We ran LDA on an ultrathin sheet of B1 N1 and found that its EA is 1.5 eV. We ran HSE06 on a (110)-oriented SC16 GaAs surface (9.7 Å thick layer) and found that its EA is 4.1 eV. Measurements on GaAs (F-43m) find an electron affinity of 4.07 eV (single crystal, (110) face, photoelectric threshold minus gap). We ran PBE on a (11-20)-oriented Al5 As4 P1 surface in R3m, no. 160 (8.0 Å thick layer) and found that its EA is 4.2 eV. We ran PBEsol+D3(BJ) on a (11-20)-oriented Al2 As1 Ga1 P2 surface in P3m1, no. 156 (5.9 Å thick layer) and found that its EA is 5.1 eV. When an ultrathin sheet of Bi1 C2 Nb1 in R3m, no. 160 (1-layer) is calculated with optB88-vdW (remark: doubtful), the EA is 5.2 eV. When a (11-20)-oriented Cd1 Hg2 S3 surface in P3m1, no. 156 (8.3 Å thick layer) is calculated with LDA, the EA is 4.8 eV. We ran vdW-DF-cx on a sheet of WMoTe2Se2 and found that its EA is 3.7 eV. When a (001)-oriented B1 NaCl surface (5.6 Å thick layer) is calculated with PBE, the EA is 1.7 eV. Experiment gives NaCl (rock salt, Fm-3m) an electron affinity of 0.5 eV (single crystal, from lowering of Na work function at Na colloids in NaCl, photoconductivity versus photoemission threshold).